Computed values

Q: What does harmonic transition-state theory on rev-vdW-DF2 give for CH3CH(CH2)NC(CH2)N(ads) → CH3C(CH2)NC(CH2)N(ads) + H(ads) on NiSi(111) with mixed Ni/Si termination (remark: this method missed its lab check on barriers; a much lower path may exist)?
A: The log10 of the forward rate constant in s⁻¹ (200 °C) is 1.2, the log10 of the forward rate constant in s⁻¹ (300 °C) is 3.4, the log10 of the forward rate constant in s⁻¹ (400 °C) is 4.9 and the log10 of the backward rate constant in s⁻¹ (300 °C, per site at unit coverages) is 2.5.

Q: What does RPBE//rev-vdW-DF2 give for the reaction Co(tmeda)Cl2* + H* → Co(tmeda)Cl* + HCl* on Al/Co-terminated CoAl(110) (tmeda: tetramethylethylenediamine) (remark: this method puts whole depositions too far uphill; may include the slab's own magnetism)?
A: The reaction energy (each species adsorbed separately) is 0.78 eV.

Q: What does LAK on r2SCAN geometries give for SiGe (space group F-43m) doped with Bi to 1.5×10²¹ cm⁻³ (6.25% substitution of Ge) (ordered alloy, periodically repeated neutral dopants, lattice constants fixed at the undoped r2SCAN values, no SOC) (remark: not checked against measurements)?
A: The dopant scattering potential for electrons (rms matrix element times cell volume, between states 1.13 Å⁻¹ apart and 0.07 eV from the band edge) is 120 eV Å³.

Q: What does r2SCAN-D4//PBE0-D3(BJ) give for the gas-phase reaction Zr(NMe2)2(OiPr)2 → Zr(NMe2)2(OiPr) + OiPr (remark: not checked against measurements)?
A: The bond dissociation enthalpy at 298 K is 461.1 kJ/mol.